At the r²SCAN+rVV10 level, BaPoS3 (space group #62) shows a V/N of 28.4 A^3/atom.
At the r²SCAN+rVV10 level, L-antimony(III) oxyfluoride (space group #62) shows a per-atom electron population of the occupied F(2p) states of 5.6 and a F 2p-band center vs. VBM (occupied states) of -4.47 eV.